Ba₅CaMg₄(101) surface (P4/mmm, No. 123), 8.4 Å slab by LDA (remark: doubtful) => density of states within about 0.2 eV of the Fermi level 1.058 states/eV per atom
Sr₂Ni₂As₂N(010) surface (C2/m, No. 12), 7.9 Å slab by r²SCAN+rVV10 => density of states within about 0.2 eV of the Fermi level 0.420 states/eV per atom
Zr₃Zn₂O(001) surface (P4₁32, No. 213), 5.4 Å slab by PBEsol => density of states within about 0.2 eV of the Fermi level 0.845 states/eV per atom
YRuSi(010) surface (Pnma, No. 62), 4.3 Å slab by r2SCAN => density of states within about 0.2 eV of the Fermi level 0.502 states/eV per atom
ScAl₂(101̄0) surface (P6₃/mmc, No. 194), 13.8 Å slab by PBEsol => density of states within about 0.2 eV of the Fermi level 0.717 states/eV per atom
Ni₆BSn₂ (Fm3̄m, No. 225) by vdW-DF3-opt1 => density of states within about 0.2 eV of the Fermi level 0.649 states/eV per atom
Ba₂CuO₄(001) surface (I4/mmm, No. 139), 19.1 Å slab by rev-vdW-DF2 => density of states within about 0.2 eV of the Fermi level 0.693 states/eV per atom
RhPt₂Ni₂Al₅ (P4/mmm, No. 123) by HSE06 => density of states within about 0.2 eV of the Fermi level 0.278 states/eV per atom